DFT results

Calculations on trigonal Ti3SSe3Te2 (P3m1, no. 156) with LDA (remark: doubtful: it includes the strain energy of another functional's geometry) yield a ΔEf of -1.05 eV atom⁻¹.
With PBEsol, we obtain for tetragonal calcium palladium aluminum silicide CaPdAlSi2 (I-4m2, no. 119) a ΔEf of -0.67 eV atom⁻¹.
Calculations on AgSbAsF12 (P1) with BEEF-vdW yield a ΔEf of -2.01 eV atom⁻¹.
With PBEsol, we obtain for CuHg2BSe2S2 (Pmn21) a ΔEf of -0.22 eV atom⁻¹.